According to DFT-r2SCAN, a Zn atom (bonded to 4 O at 1.91 to 2.08 Å) in a-InGaZnO₄ (low density, 5.24 g/cc) (defect-free, quenched sample 4) (remark: such values missed their lab check; a learned potential made the glass) has a ⁶⁷Zn quadrupole coupling constant (C_Q) of -8.2 MHz and an EFG asymmetry parameter η of 0.84. At the LAK on r²SCAN geometries level, a Zn atom (bonded to 4 O; 3.24 Å from the defect) at interstitial H (charge -1; as H on metal; nearest metals In at 1.9 Å, In at 1.9 Å, In at 3.1 Å, Zn at 3.1 Å and Zn at 3.2 Å) in amorphous In-Zn-O with In:Zn = 1:2 (remark: such values missed their lab check; a learned potential made the glass; usually not the lowest form at this charge) shows a ⁶⁷Zn quadrupole coupling constant (C_Q) of -19.2 MHz. At the HSE06 on r²SCAN geometries level, a Zn atom (bonded to 4 O; 2.89 Å from the defect) at interstitial H (charge -1; as H on metal; nearest metals Ga at 1.6 Å, In at 2.4 Å, Zn at 2.9 Å, Ga at 2.9 Å and Ga at 3.0 Å) in amorphous In-Ga-Zn oxide (In:Ga:Zn = 1:3:6) (remark: such values missed their lab check; a learned potential made the glass; usually not the lowest form at this charge) shows a ⁶⁷Zn quadrupole coupling constant (C_Q) of -14.6 MHz. At the DFT-r2SCAN level, a Zn atom (bonded to 4 O; 3.27 Å from the defect) at an O vacancy (charge +2; the missing O was bonded to 4 Zn; nearest metals Zn at 1.9 Å, Zn at 2.3 Å, Zn at 2.3 Å, Zn at 2.6 Å and Zn at 3.1 Å) in amorphous In-Zn-O with In:Zn = 1:5 (remark: such values missed their lab check; a learned potential made the glass) shows a ⁶⁷Zn quadrupole coupling constant (C_Q) of -15.8 MHz and an EFG asymmetry parameter η of 0.53. At the LAK on r²SCAN geometries level, a Zn atom (bonded to 4 O at 1.93 to 2.09 Å) in amorphous In-Ga-Zn oxide (In:Ga:Zn = 5:1:6) (defect-free, quenched sample 3) (remark: such values missed their lab check; a learned potential made the glass) shows a ⁶⁷Zn quadrupole coupling constant (C_Q) of -17.5 MHz. At the HSE06 on r²SCAN geometries level, a Zn atom (bonded to 4 O at 1.91 to 2.09 Å) in amorphous In-Ga-Zn oxide (In:Ga:Zn = 1:1:2) (defect-free, quenched sample 1) (remark: such values missed their lab check; a learned potential made the glass; the sign means little, as η is near 1) shows a ⁶⁷Zn quadrupole coupling constant (C_Q) of 16.5 MHz. At the HSE06 on r²SCAN geometries level, a Zn atom (bonded to 4 O at 1.94 to 1.99 Å) in amorphous phase of In-Ga-Zn-O with 2:1:3 cation stoichiometry (defect-free, quenched sample 2) (remark: such values missed their lab check; a learned potential made the glass) shows a ⁶⁷Zn quadrupole coupling constant (C_Q) of 13.3 MHz. According to HSE06 on r²SCAN geometries, a Zn atom (bonded to 4 O at 1.92 to 2.01 Å) in amorphous Ga-Zn-O with Ga:Zn = 2:1 (defect-free, quenched sample 2) (remark: such values missed their lab check; a learned potential made the glass) has a ⁶⁷Zn quadrupole coupling constant (C_Q) of 10.4 MHz. According to DFT-r2SCAN, a Zn atom (bonded to 4 O; 3.38 Å from the defect) at an O vacancy (charge 0; the missing O was bonded to 1 Ga and 2 Zn; nearest metals Ga at 1.5 Å, Zn at 1.7 Å, Zn at 1.7 Å, Zn at 3.4 Å and Zn at 3.4 Å) in amorphous phase of In-Ga-Zn-O with 1:1:4 cation stoichiometry (remark: such values missed their lab check; a learned potential made the glass; the sign means little, as η is near 1) has a ⁶⁷Zn quadrupole coupling constant (C_Q) of 15.7 MHz and an EFG asymmetry parameter η of 0.92. According to LAK on r²SCAN geometries, a Zn atom (bonded to 5 O at 1.90 to 2.29 Å) in amorphous phase of In-Ga-Zn-O with 2:1:2 cation stoichiometry (defect-free, quenched sample 4) (remark: such values missed their lab check; a learned potential made the glass) has a ⁶⁷Zn quadrupole coupling constant (C_Q) of 15.3 MHz. According to r²SCAN with semicore states, a Zn atom (bonded to 5 O at 1.89 to 2.37 Å) in amorphous In-Ga-Zn oxide (In:Ga:Zn = 2:2:1) (defect-free, quenched sample 7) (remark: such values missed their lab check; a learned potential made the glass; the sign means little, as η is near 1) has a ⁶⁷Zn quadrupole coupling constant (C_Q) of -26.7 MHz. According to LAK on r²SCAN geometries, a Zn atom (bonded to 5 O; 2.72 Å from the defect) at interstitial H (charge +1; as a hydroxyl; nearest metals Zn at 2.3 Å, Zn at 2.6 Å, Zn at 2.7 Å, In at 2.8 Å and In at 2.8 Å) in amorphous phase of In-Ga-Zn-O with 4:2:3 cation stoichiometry (remark: such values missed their lab check; a learned potential made the glass) has a ⁶⁷Zn quadrupole coupling constant (C_Q) of 7.3 MHz. According to HSE06 on r²SCAN geometries, a Zn atom (bonded to 5 O; 2.45 Å from the defect) at interstitial H (charge -1; as H on metal; nearest metals In at 1.7 Å, Zn at 2.4 Å, Zn at 2.4 Å, Zn at 2.5 Å and In at 2.8 Å) in amorphous phase of In-Ga-Zn-O with 3:1:2 cation stoichiometry (remark: such values missed their lab check; a learned potential made the glass; usually not the lowest form at this charge) has a ⁶⁷Zn quadrupole coupling constant (C_Q) of 27.3 MHz. At the DFT-r2SCAN level, a Zn atom (bonded to 5 O at 1.97 to 2.21 Å) in amorphous phase of In-Ga-Zn-O with 1:3:2 cation stoichiometry (defect-free, quenched sample 7) (remark: such values missed their lab check; a learned potential made the glass) shows a ⁶⁷Zn quadrupole coupling constant (C_Q) of 24.5 MHz and an EFG asymmetry parameter η of 0.36. According to HSE06 on r²SCAN geometries, a Zn atom (bonded to 4 O; 3.44 Å from the defect) at interstitial H (charge -1; as H on metal; nearest metals Zn at 1.6 Å, Zn at 1.7 Å, Zn at 3.2 Å, Zn at 3.2 Å and Zn at 3.2 Å) in amorphous Ga-Zn-O with Ga:Zn = 1:5 (remark: such values missed their lab check; a learned potential made the glass; usually not the lowest form at this charge) has a ⁶⁷Zn quadrupole coupling constant (C_Q) of -15.0 MHz. At the LAK on r²SCAN geometries level, a Zn atom (bonded to 4 O; 3.84 Å from the defect) at an O vacancy (charge 0; the missing O was bonded to 4 In; nearest metals In at 1.8 Å, In at 2.2 Å, In at 2.3 Å, In at 2.5 Å and In at 3.7 Å) in amorphous phase of In-Ga-Zn-O with 5:1:3 cation stoichiometry (remark: such values missed their lab check; a learned potential made the glass) shows a ⁶⁷Zn quadrupole coupling constant (C_Q) of 23.8 MHz.